polar o-HfO2 co-doped on the cation sublattice with Mg (6.25%) and W (6.25%), stress-free, Hf28Mg2W2O64 SQS supercell, one configuration by r2SCAN+rVV10 -> CN_eff(Mg) 6.1, average bond length of Mg 2.136 Å, CN_eff(Hf) 6.7, average bond length of Hf 2.125 Å, CN_eff(W) 6.4, average bond length of W 1.970 Å
ZrO2 (polar orthorhombic, Pca2_1) with Mg on 3.12% of cation sites and O-site vacancies of which 1.56% of O sites are compensating and 1.56% uncompensated, stress-free, Zr31MgO62 SQS supercell, one configuration by r2SCAN+rVV10 -> CN_eff(Mg) 5.6, average bond length of Mg 2.108 Å, CN_eff(Zr) 6.6, average bond length of Zr 2.142 Å, CN_eff(O) 3.4, average bond length of O 2.140 Å
MgO (rock salt) with 4 of Mg substituted by Al plus 2 Mg-site vacancies in 16 formula units, lowest-energy arrangement identified, zero stress, space group C2/m by r2SCAN+rVV10 (remark: not checked against measurements) -> CN_eff(Mg) 5.8, maximum Mg displacement from the ideal position 0.13 Å, maximum O displacement from the ideal position 0.28 Å